Calculated properties

Sr2ScAgF8 in I4/mmm / PET-MAD-S 1.6+D3(BJ) (machine-learned potential) / compression modulus: 87 GPa